Within DFT (PBE), FeNi3B2 (space group Fmm2) (-0.75% biaxial strain in the (100) plane) is found to have a D(E) averaged from about 0.2 eV below to about 0.2 eV above EF of 0.800 states/eV per atom, a spin polarisation in the vicinity of the Fermi level of -29.39 %, a largest atomic spin magnetic moment of 1.824 μB, an elastic strain energy of 1.295 meV per atom and a half-trace of the in-plane stress tensor (compression negative) of -3.130 GPa.